crystal & space group & method & mean imaginary dielectric constant ε₂ due to interband transitions at wavelengths of 800 to 2500 nm \\
\hline
PtTe$_2$Se$_2$ & C2/m & r²SCAN+rVV10 & 15 \\
Te$_2$Se & P$\bar{3}$m1 & r²SCAN+rVV10 & 185 \\
BaBi$_2$ & C2/m & r²SCAN+rVV10 & 23 \\
V$_2$WRu$_5$ & Pbam & DFT-r2SCAN & 48 \\
LaCo$_2$GeP & I4mm & DFT-r2SCAN & 22 \\
Li$_3$Pd$_4$Ga$_2$ & P$\bar{3}$m1 & DFT-r2SCAN & 33 \\
La$_4$Bi$_2$N & I4/mmm & r²SCAN+rVV10 & 15 \\
Ca2YSnO & P4/mmm & DFT-r2SCAN & 12 \\